Calculations on an O vacancy holding one H in amorphous In-Ga oxide (In:Ga = 2:1) (charge -1, with H bonded to Ga at 1.73 Å, In at 1.82 Å, and 2.34 Å from the nearest O) with r²SCAN (remark: a learned potential made the glass; this method's wavenumbers just missed their lab check) yield a highest-frequency H vibrational mode (harmonic) of 1833 cm-1 and a QB(H) of -0.46 e. Calculations on adsorbed Cl2 on bare Ta(110) (coverage 0.81 per nm², reacted: split into 2 × Cl (on Ta), 1 Cl-Cl bond opened) with r2SCAN+rVV10 yield a net atomic (Bader) charge on the original adsorbate atoms of -1.45 e and a work function shift upon adsorption of -0.25 eV. With ωB97M(2)//PBE0-D3(BJ), we obtain for the gas-phase reaction MoO2(NEtMe)2 → MoO2(NEtMe) + NEtMe (remark: not checked against measurements) a BDE_298 of 330.1 kJ mol⁻¹. With PBEsol, we obtain for the band of the torsion of CH3 bonded to N (mixed with the skeletal bend at Si bonded to two C, N and O; the higher in wavenumber of 2 such; one mode per cell) at the reacting site after the step O-H* + SiMe2(NMe2)2 → O-SiMe2(NMe2)* + HNMe2 on hydroxylated (-111) surface of monoclinic HfO2 with 2.3 terminal OH/nm² and 2.3 bridging OH/nm² (1.3 nm² cell) (remark: not checked against measurements; the product may have lower forms) an infrared band strength per cell for out-of-plane polarisation of 0.0 km/mol. With r²SCAN, we obtain for interstitial C near the interface of SiO2 on the polar faces of 4H-SiC (0.7 Å into the 4H-SiC from interface 2, the C face, (000-1), of 4H-SiC against SiO2, bonded to 1 C + 3 Si at charge +2, bonded to 1 C + 1 H + 2 Si at charge -2) (remark: one site in one model; the defect moves or rebonds away from this site; its depth differs with its charge; the same calculation in HSE06 missed its lab check) an effective Hubbard correlation energy U of the defect at charge 0 of 1.23 eV and an effective Hubbard correlation energy U of the defect at charge -1 of 1.24 eV. With HSE06 + a hydrogenic model with r2SCAN's band mass, we obtain for Ta on In's site in wurtzite InN [P63mc] (remark: an unsure finite-size correction; spin-orbit coupling matters here, and is left out; less sure for a partly filled d or f shell; this method missed its lab check) an ε(2+/1+) − Ev of 0.66 eV, an Ec − ε(2+/1+) of 0.02 eV, an ε(1+/0) − Ev of 0.68 eV and an Ec − ε(1+/0) of 0.00 eV. Calculations on S at the Σ3(111)[1-10] coherent twin boundary in fcc Cu (substituting for Cu, 3.01 solute atoms per nm²) with r2SCAN + Landauer transport (remark: this method missed its lab check on pure metals' clean boundaries; the solute hardly binds there; the solute's site lies off the boundary plane; may not be converged) yield a segregation-induced change in GB specific resistance of 0.362 fΩ m², a resistance–area product (RA) of 0.387 fΩ m², a ⟨R⟩, average electron reflection probability of 30.2 % and a Landauer G/A of 0.7788 ×10¹⁵ S/m². With PBEsol on r2SCAN geometries, we obtain for an added Ru atom in a-TiO2 (charge 0, mean over cells) (remark: not checked against measurements; a learned potential made the glass; a saddle is unconfirmed) a migration barrier over 10 Å from the lowest-energy site of 2.03 eV. Calculations on an isolated pair of neutral In and Tl atoms (lowest electronic state found, the interaction energy over the bare nuclei's repulsion) with scalar-relativistic r2SCAN (remark: not checked against measurements; lacks spin-orbit coupling, which matters here) yield a screening function at an interatomic distance of 1.2 Å of 0.00303, a screening function at an interatomic distance of 1.3 Å of 0.00214, a screening function at an interatomic distance of 1.4 Å of 0.00149, a screening function at an interatomic distance of 1.5 Å of 0.00104, a screening function at an interatomic distance of 1.6 Å of 0.000714 and a screening function at an interatomic distance of 1.8 Å of 0.000325. With transition-state theory on rev-vdW-DF2//r2SCAN+rVV10, we obtain for the reaction Cl* + H* → HCl(g) (recombinative desorption) with one atom from each of two neighbouring top atoms that aren't dimerised (SiH-Cl and SiH-H) on otherwise H-covered Si(001)-(2×1) with an in-plane strain of −3.0% (2.22 nm² cell) (remark: r2SCAN+rVV10 missed its lab check on barriers; a lower path may exist) a log10[k(400 °C)/s⁻¹] of -0.8, a log10[k(600 °C)/s⁻¹] of 2.4, a log10[k(800 °C)/s⁻¹] of 4.4 and a log10[k(1000 °C)/s⁻¹] of 5.8. Calculations on the second TS of hydrolytic Si–Sn bond scission by H2O in aqueous SiF3-SnH3 (a molecular model of SiGeSn) (3 further explicit waters, in pure water, associative path; at this point: H transfer) with B3LYP-D4/C-PCM yield a distance between the central Si and the leaving Sn of 2.582 Å and a magnitude of the unstable-mode frequency of 481 cm-1. Calculations on the gas-phase ion-pair formation e⁻ + tBuNH2 → tBu⁺ + NH2⁻ + e⁻ (parent molecule: tert-butylamine) with CCSD(T)//ωB97X-D3(BJ) (remark: not checked against measurements) yield a thermochemical threshold at 0 K of 9.71 eV.